compound & symmetry & theory & remark & E$_{mix}$ (ref. PdTeI$_2$ and PdTeBr$_2$, both P21/m) [meV per atom] \\
\hline
Br1 I1 Pd1 Te1 & P2$_1$/m, no. 11 & rVV10 & doubtful: the cell and its end members may not have kept one structure & 6.549 \\
Pd2Te2IBr3 & Pm & PBEsol & doubtful: it includes the strain energy of another functional's geometry & 7.236 \\